Compound; Space group; Method; Remark; Enthalpy of mixing ΔH_mix from the P4/mmm end members HfIn₂ and TaIn₂ [meV per atom]
In₄TaHf; P4/mmm; rev-vdW-DF2; doubtful: it includes the strain energy of another functional's geometry; -6.725